First-principles data

At the r2SCAN level, Mg on Ti's site next to a vacancy of O in rutile TiO2 (P42/mnm) (charge 0, atom: Ti with 5 O at 1.77 to 1.93 Å, 2.3 Å from the defect) shows a net Bader charge on Ti in the ground state of 2.26 e and a defect-induced change in the Bader charge on titanium of -0.08 e.